First-principles data

DFT-PBEsol gives the (001) K2OsBr6 surface (C2/m) (17.8 Å film) a magnetic moment of 0.22 μB per atom.
DFT-HSE06 gives the (001) surface of Ti2V3C4 (C2/m) (6.3 Å film) a N(E) within ~0.2 eV of EF of 0.447 states/eV per atom.
rev-vdW-DF2 predicts that As3Te4 (C2/m) has a N(E) within ~0.4 eV of EF of 0.308 states/eV per atom.
DFT-r2SCAN predicts that Cd4At7Cl (P1) has a volume per atom of 45.3 Å^3/atom.
DFT-r2SCAN gives a neutral interstitial helium atom in ScCuSnS3 (P2_1/m) (36-atom cell, from the pure elements) a defect formation energy of 0.81 eV.
SevenNet-l3i5 (machine-learned potential) predicts that Nb4CoAs (P4/mcc) has a B0 of 210 GPa.
DFT-HSE06 predicts that antiperovskite Ti3TlC has a B0 of 166 GPa.
DFT-HSE06 predicts that Ir4YBiO12 (C2/m) (remark: doubtful: the cell isn't fully relaxed) has a magnetic moment of 0.33 μB per atom.
r2SCAN+rVV10 predicts that bixbyite In2O3 has a ΔEf of -1.91 eV/atom. In the lab, it shows a formation enthalpy of -221.3 kcal/mol (298 K).
DFT-r2SCAN predicts that ScTiCo2 (P4/mmm) (remark: doubtful) has a ΔEf of -0.41 eV/atom.
DFT-HSE06 predicts that the (11-20) AlBAs2 surface (R3m) (3.7 Å film) has a VBM depth below vacuum of 5.90 eV.
DFT-PBEsol predicts that Mn2CoPd8 (C2/m) has a theoretical band-gap energy of 0.00 eV.
EAM (force field) predicts that the (100) TiFePt2 surface (I4/mmm) (3.8 Å film) has a surface energy σ of 2.38 J/m².
MS2 gives Au14AgAl (P4/mmm) a N(E) within ~0.4 eV of EF of 0.303 states/eV per atom.
BLYP+D3 predicts that the (010) Cd3S2Se surface (Cc) (3.6 Å film) has a conduction band minimum below the vacuum level of 3.32 eV.
DFT-HSE06 gives the (110) SrH4N2 surface (I4_1/amd) (9.6 Å film) a conduction band minimum below the vacuum level of 1.43 eV.
DFT-PBEsol predicts that a neutral native cesium interstitial in CsTiTe2 (C2/c) (32-atom cell) has a total spin moment ms of the cell of 9 Bohr magnetons and a maximum spin magnetic moment on a single atom of 1.013 Bohr magnetons.
optB86b-vdW gives CaIrPtSi2 (P4/nmm) a N(E) within ~0.2 eV of EF of 0.366 states/eV per atom.
r2SCAN+rVV10 predicts that a neutral S vacancy (1-fold site) in AlPS4 (C2/m) (48-atom cell, from the pure elements) has a defect formation energy of 2.18 eV.
TASK gives the (100) InGa2AsSb2 surface (Imm2) (8.6 Å film) a VBM depth below vacuum of 4.91 eV.
DFT-PBEsol predicts that the (11-20) BaNi2Ge surface (R-3m) (4.1 Å film) (remark: doubtful) has a N(E) within ~0.2 eV of EF of 0.555 states/eV per atom.
HSE03 gives the (100) MgAg2Cu surface (I4/mmm) (6.0 Å film) (remark: doubtful: it includes the strain energy of another functional's geometry) a surface energy σ of 0.97 J/m².
DFT-HSE06 gives copper at the cobalt position in melilite-type Sr2CoGe2O7 (1 in 4) a theoretical maximum gap around the Fermi energy of 1.829 eV, a theoretical HOMO-LUMO gap of 0.990 eV, a total spin moment ms of the cell of 10 Bohr magnetons and a maximum spin magnetic moment on a single atom of 2.660 Bohr magnetons.
DFT-PBEsol predicts that the (001) surface of beta-PtO2 (Pnnm) (4.7 Å film) has a surface energy σ of 2.54 J/m².
DFT-HSE06 gives CdHg3S2Te2 (Amm2) (remark: doubtful: the gap is so narrow that the bands may be inverted) a reciprocal of the direction-averaged inverse hole effective mass of 0.075 m_0.
DFT-PBEsol predicts that manganese at the silicon position in Ru2Si (Pnma) (1 in 8) has a N(E) within ~0.4 eV of EF of 0.755 states/eV per atom.
PET-OMat-S (machine-learned potential) gives VFe4AlSi2 (R-3m) a G_Hill of 137.6 GPa, a Hill Young's modulus EH of 344.9 GPa, an elastic stiffness constant C11 of 423.0 GPa, an elastic stiffness constant C12 of 142.2 GPa, an elastic stiffness constant C13 of 139.0 GPa and an elastic stiffness constant C33 of 413.9 GPa.
DFT (LDA) gives the (010) Cu3BiSe4 surface (Pmn2_1) (13.7 Å film) a WF of 4.97 eV.
PET-MAD-S 1.6 (machine-learned potential) gives the (100) MoPt2 surface (Immm) (5.5 Å film) a surface energy σ of 2.49 J/m².
DFT-r2SCAN predicts that a neutral vacant zinc site in MgZnS2 (I-42d) (32-atom cell) has a mean radial displacement of the defect's first coordination shell (positive outward) of 0.167 Å and a maximum displacement of a host atom from its unrelaxed position of 0.172 Å.
DFT-r2SCAN gives indium at the gallium position in Ca5GaGe2 (I4/mcm) (1 in 4) an a-axis lattice constant of 7.776 Å, a unit-cell parameter c of 15.03 Å, a mean dopant–neighbour distance over the 8 closest atoms of 3.372 Å and a relative variation of the volume per atom of 1.057 %.
DFT-HSE06 predicts that Mg2Zn2CdSe4Te (Cm) has a theoretical band-gap energy of 1.57 eV.